Calculated properties

| Compound | Case | Theory | Remark | Result |
|---|---|---|---|---|
| bare, distorted (100) surface of cubic TaN | surface Ta atom (bonded to 5 N, and to Sn of the adsorbate; 0.7 Å below the adsorbate-free surface's top heavy atom) beside reacted Sn(NMe2)4 (split into C6H18N3Sn (on Ta) and C2H6N (on Ta)), coverage 0.65 per nm² | r2SCAN ΔSCF on r2SCAN+rVV10 geometries | its lab check passed, but had no case like this; the thin slab distorts; the surface is metastable, as it has a lower form; the slab is probably too thin, so it may be 0.4 eV off; its calibration, in a metal, may not carry over; other products may be lower | Ta 4f7/2 core-level binding energy relative to E<sub>F</sub> (calibrated against one experimental peak) 23.78 eV |
| uncovered (110) face of tantalum | surface Ta atom (bonded to H and 10 Ta; level with the adsorbate-free surface's top heavy atom) beside reacted SiMe2(NMe2)2 (split into C4H12NSi (on Ta), C2H5N (on Ta) and H (on Ta)), coverage 0.81 per nm² | RPBE ΔSCF on r2SCAN+rVV10 geometries | its lab check passed, but had no case like this; other products may be lower | Ta 4f7/2 core-level binding energy relative to E<sub>F</sub> (calibrated against one experimental peak) 21.89 eV; tantalum 4f7/2 core-electron binding energy shift (ΔCEBE) from the same level in the substrate 0.32 eV |